Q: What does PBEsol+DMFT give for Zn2PtCo (No. 123)?
A: The max. long-lived d moment (PM state) is 0.952 μ_B and the largest equal-time local magnetic moment of any d shell is 1.553 μ_B.

Task: estimate the PBEsol+DMFT result for neutral antisite Ga on the Se sublattice (Ga_Se) (next to 3 Mn) in VGaMn3Se8 (No. 160) (26-atom supercell).
Answer: max. long-lived d moment (PM state) 2.867 μ_B and largest equal-time local magnetic moment of any d shell 3.180 μ_B

Task: estimate the PBEsol+DMFT result for a neutral S monovacancy (V_S) in MnZr6S2 (No. 157) (27-atom supercell).
Answer: max. long-lived d moment (PM state) 0.419 μ_B and largest equal-time local magnetic moment of any d shell 2.013 μ_B

Task: estimate the PBEsol+DMFT result for a substitutional O impurity at the F site (O_F) (site 3 of 3) in VB2F8 (No. 12) (6.25% O doping).
Answer: max. long-lived d moment (PM state) 2.985 μ_B and largest equal-time local magnetic moment of any d shell 3.005 μ_B

Task: estimate the PBEsol+DMFT result for a (10-10)-oriented Sn2Al3RuY3 surface (No. 189) (6.2 Å thick film).
Answer: max. long-lived d moment (PM state) 0.072 μ_B, largest equal-time local magnetic moment of any d shell 1.455 μ_B and m*/m_band 1.018

Task: estimate the PBEsol+DMFT result for a (100)-oriented NiK3O2 surface (No. 136) (6.0 Å thick film).
Answer: max. long-lived d moment (PM state) 1.044 μ_B and largest equal-time local magnetic moment of any d shell 1.202 μ_B

Task: estimate the PBEsol+DMFT result for the (100) surface of RbCuCl3 (I4/mcm) (3.5 Å film).
Answer: max. long-lived d moment (PM state) 0.051 μ_B, largest equal-time local magnetic moment of any d shell 0.485 μ_B and m*/m_band 1.030

Q: What does PBEsol+DMFT give for a substitutional Pd impurity at the vanadium site (Pd_V) in scheelite-type VScO4 (No. 88) (substitution level 1/4)?
A: The max. long-lived d moment (PM state) is 0.389 μ_B and the largest equal-time local magnetic moment of any d shell is 1.258 μ_B.